DFT results

Fe5Sc4Zr [P4/mmm, no. 123] by DFT (PBEsol) → volume per atom 15 Å^3/atom
La3Au2Ga2 [C2/m] by DFT (r2SCAN) → DOS near E_F (about ±0.2 eV) 0.698 states/eV per atom